Task: estimate the TM result for manganese substituting for vanadium in B2 VRu (x_Mn = 12.5%) (remark: doubtful: the cells may be in different spin or electronic states, so their differences needn't come from the stated change).
Answer: electronic DOS in a window of about ±0.4 eV centered on the Fermi energy 1.153 states/eV per atom

Q: What does r2SCAN meta-GGA give for iodine substituting for sulfur (site 1 of 3) in TaMoS₃Se (Cm) (1/18 substitution)?
A: The electronic DOS in a window of about ±0.4 eV centered on the Fermi energy is 0.420 states/eV per atom.